First-principles data

Compound & Space group & Method & Remark & DD-RSH-CAM ionization potential [eV] & Electron affinity (EA) from the DD-RSH-CAM hybrid functional [eV] & measured \\
\hline
(110) zinc-blende CdSe surface & F$\bar{4}$3m & DD-RSH-CAM, as a correction to r2SCAN+rVV10 & - & 6.52 & 4.44 & CdSe (hexagonal, P63mc): electron affinity = 4.95 eV; CdSe (phase not stated): ionisation energy = 6.62 eV (single crystal, (110) face, 1x1 surface) \\
(11$\bar{2}$0) LiBC surface & P6$_{3}$/mmc & DD-RSH-CAM, as a correction to r2SCAN & about 0.9 eV more on a face of like energy & 4.17 & 2.53 & - \\
(0001) CsK$_{2}$Sc(PO$_{4}$)$_{2}$ surface & P$\bar{3}$m1 & DD-RSH-CAM, as a correction to r2SCAN+rVV10 & - & 7.84 & -1.13 & - \\
(010) NaLa(CO$_{3}$)$_{2}$ surface & Pmc2$_{1}$ & DD-RSH-CAM, as a correction to r2SCAN+rVV10 & a learned potential puts a cut that couldn't be used 0.09 J/m² lower & 8.60 & -0.65 & - \\